Computed values

Within HSE06 on r2SCAN geometries, an O atom (bonded to 4 In; 2.91 Å from the defect) at interstitial H (charge -1; as a hydroxyl; nearest metals In at 2.6 Å, In at 2.7 Å, In at 2.7 Å, In at 2.8 Å and In at 2.9 Å) in amorphous In2O3 (remark: such values missed their lab check; a learned potential made the glass; it may ionize in a larger cell; metals trap two of the electrons, and in HSE06 such forms are almost never as stable as charge +1; includes a lasting rearrangement of the glass) is found to have a ¹⁷O QCC (C_Q) of -2.89 MHz. The oxygen monovacancy (V_O) in ZnInGaO4 in R3m (1×10^20 uncharged defects per cm³ at O positions with 1 Ga and 3 In in the first shell, ordered lattice, mean over all directions) was studied in r2SCAN + T-matrix and Boltzmann transport (remark: this method missed its lab check; the real, disordered material conducts heat much less well; probably a little high, from the phonon mesh; a lower structure may have been missed; this charge state may not be the stable one), where its additional thermal resistivity at 300 K equals 17 m K/kW. Within HSE06 hybrid DFT, two C-for-Se substitutions on adjacent sites of one Se plane in free-standing 2H-phase monolayer WSe2 (remark: such values missed their lab check) is found to have a (0/+1) defect level above the top of the valence band of -0.23 eV, a (0/+1) defect level below the bottom of the conduction band of 2.31 eV, a defect level ε(+1/0) with respect to the vacuum level of -5.71 eV, a (-1/0) defect level above the top of the valence band of 1.21 eV, a (-1/0) defect level below the bottom of the conduction band of 0.87 eV and a defect level ε(0/-1) with respect to the vacuum level of -4.27 eV. The Nb_{Hf}–Lu_{Hf} complex in baddeleyite-type HfO2 (charge 0, atom: Lu with 7 O at 2.13 to 2.31 Å, part of the defect) was studied in r2SCAN meta-GGA, where its net Bader charge on Lu in the ground state equals 2.21 e. Within RPBE//rev-vdW-DF2, O2 adsorbed on Rh(100) (remark: the same calculation in rev-vdW-DF2 missed its lab check) is found to have an energy of adsorption (negative = exothermic) of -1.27 eV and a formation energy with H2O(g) and H2(g) as reference states of 3.45 eV. Within r2SCAN ΔSCF on r2SCAN+rVV10 geometries, an F atom (bonded to Hf; one of 4 alike) of intact adsorbed HfF4 on amorphous SiO2 surface at a coverage of 4.1 F atoms per nm² (adsorbed at a surface density of 0.69 × 10¹⁴ per cm²) (remark: not checked against measurements; one small patch, and a learned potential made the glass; the surface is metastable, as it has a lower form) is found to have a F 1s BE shift (reference: F attached to Hf in HfF4 vapor) of -1.61 eV, an initial-state term of ΔE_B(F 1s) relative to F attached to Hf in HfF4 gas of -0.41 eV and a final-state effect on the F 1s core-electron binding energy shift from F bonded to Hf in gaseous HfF4 of -1.20 eV. The Hf_{Y}–Al_{Y} complex in bixbyite Y2O3 (q = 0, S = 1/2, 6-fold and 6-fold coordinated Y sites with mean O–Y distances of 2.28 and 2.28 Å, approximate C1 symmetry) was studied in DD-PBE0 on HSE06 geometries, where its total net spin on aluminum atoms equals 0.00 electrons, its total net spin on hafnium atoms equals 0.00 electrons, its total net spin on oxygen atoms equals 0.38 electrons and its total net spin on yttrium atoms equals 0.61 electrons. anatase TiO2 co-doped with 1 La on Ti and 1 Cl on O sites per 16 formula units (lowest-energy configuration found, zero stress) was studied in r2SCAN+rVV10 (remark: this method missed its lab check; the rutile cell can't hold a distortion that may lower it; these methods wrongly put other TiO2 phases below rutile), where its ΔE vs. rutile equals 46.0 meV per formula unit. An Al atom (bonded to 3 O at 1.76 to 1.80 Å and 1 Al at 2.72 Å; 1.6 Å from the defect's centre; 3.1 Å into the amorphous Al2O3 from the interface) at an O vacancy (charge 0; 3.1 Å into the amorphous Al2O3 from the interface) in a stack of all-amorphous HfO2-on-Al2O3 stack was studied in r2SCAN ΔSCF on HSE06 geometries (remark: atoms' shifts narrowly missed their lab check; one small model of the interface; the frozen core made Al's shifts 12% off in test molecules), where its Al 2p binding energy shift with respect to the same atom without the defect equals -0.55 eV. Within r2SCAN meta-GGA, brittle cleavage along a (10-10) sheet of Al solutes occupying Ta lattice sites in TaN in P-6m2 (WC-type, 1/4 Al per primitive surface cell (2.95 per nm²), neutral, cleavage plane between layers spaced 1.70 Å, one side N-terminated, the other Ta-terminated) (remark: r2SCAN probably overstates the clean faces' magnetism) is found to have an unrelaxed E_sep (opening δ = 2.2 Å) of 5.138 J/m² and a decohesion energy for complete rigid separation of 5.473 J/m². Within r2SCAN-D4/SMD//B3LYP-D4, Si-C bond scission in Si(OH)F2-CH3 (low-k SiCOH cluster model) by aqueous OH⁻ in the presence of N(CH3)4⁺ (reactants plus 3 explicit H2O, preformed etchant complex conc. 1 M, associative mechanism) (remark: this method missed its lab check; the change with temperature is unreliable) is found to have a log₁₀(k_TST/s⁻¹) per bond (80 °C, [preassociated etchant] = 1 M) of -6.8. Within r2SCAN on HSE06 geometries, the point defect Pt_{Zr} in monoclinic ZrO2 in P21/c (charge +1, spin 1/2, about C1 symmetry, nucleus: Zr with 7 O at 2.04 to 2.34 Å, 2.34 Å from the atom with the most spin) (remark: not checked against measurements) is found to have an e²qQ/h (⁹¹Zr) of -39.3 MHz. Within DFT (PBEsol), the Sn_{Ge}–C_{Ge} complex in α-Ge (C_3v configuration in the 0 charge state, lattice constants fixed at measured values) is found to have an average C–Ge bond length (3 bonds of the defect C, 64-site supercell, single k-point) of 2.070 Å. Within optB88-vdW//rev-vdW-DF2, Al(CH3)2 adsorbed on Al/Ni-terminated NiAl(110) precovered with 1.2 iPr-dad per nm² (1.64 nm² cell, iPr-dad: 1,4-diisopropyl-1,4-diazabutadiene) (remark: the same calculation in rev-vdW-DF2 missed its lab check on clean surfaces) is found to have a formation energy (reference species: Al(s), CH4(g), H2(g)) of -0.10 eV. Within ωB97M-V/C-PCM//B3LYP-D4, the aqueous cleavage of the Si-N bond of SiF3-NHSi(CH3)3 (a cluster model of SiCN) by HF2⁻ (3 further explicit waters, etchant at 1 mol/L, associative path) (remark: this method missed its lab check) is found to have a free-energy change at 25 °C on going from the separated reactants to the fourth transition state (in which Si–N breaks and H is transferred) of -10.5 kJ/mol and a Gibbs free energy change from the separated reactants to the product complex at 25 °C of -77.4 kJ/mol. Within r2SCAN on HSE06 geometries, Sn on In's site next to a vacancy of P in zinc-blende InP in F-43m (charge +1, spin 1/2, about Cs symmetry, nucleus: Sn with 3 P at 2.61 Å, part of the defect, 3.85 Å from the atom with the most spin) (remark: this charge is never the stable one) is found to have an atomic spin population (Voronoi partitioning) of 0.107 electrons.